Calculated properties

A Zn atom (bonded to 5 O at 1.96 to 2.15 Å) in a-InGaZnO₄ (low density, 5.53 g/cc) (quenched, defect-free, sample ID 7) was studied in LAK on r2SCAN geometries (remark: such values missed their lab check; a learned potential made the glass), where its quadrupole coupling C_Q of ⁶⁷Zn equals 15.2 MHz.